DFT results

[r²SCAN-D4//ωB97X-D3(BJ)] the gas-phase dissociative ionization e⁻ + TeCl(NCO) → TeCl + NCO⁺ + 2 e⁻ (remark: not checked against measurements): thermochemical threshold energy at 0 K = 14.12 eV
[PBE0-D3(BJ)//ωB97X-D3(BJ)] gas-phase dissociative electron attachment e⁻ + Hacac → CH3C(OH)CHCO + CH3⁻, parent molecule: acetylacetone (enol) (remark: not checked against measurements): thermochemical threshold energy at 0 K = 3.82 eV